SevenNet-0+D3(BJ) (machine-learned potential) run on ScSeF [C2/m] finished: formation energy per atom = -2.62 eV atom⁻¹
LAK run on BaCaIr3Rh [R-3m] (remark: doubtful: it includes the strain energy of another functional's geometry) finished: formation energy per atom = -0.29 eV atom⁻¹
r2SCAN run on Ag2S8SnY2Zr [C2/m] finished: formation energy per atom = -1.39 eV atom⁻¹
rev-vdW-DF2 run on zirconium diselenide [R-3m] finished: formation energy per atom = -1.35 eV atom⁻¹
MACE-MPA-0+D3(BJ) (machine-learned potential) run on AlK3P2 [C2/c] (remark: doubtful: it relaxed to a cell whose proportions differ from the given one's by over 8%) finished: formation energy per atom = -0.29 eV atom⁻¹
PBEsol run on BGaMn [Cmmm] finished: formation energy per atom = -0.37 eV atom⁻¹
r2SCAN run on AuRuSr2Zn6 [C2/m] finished: formation energy per atom = -0.24 eV atom⁻¹
PET-OMat-S (machine-learned potential) run on MnSSc2 [Cmcm] (remark: doubtful: it relaxed to a cell whose proportions differ from the given one's by over 8%) finished: formation energy per atom = -0.93 eV atom⁻¹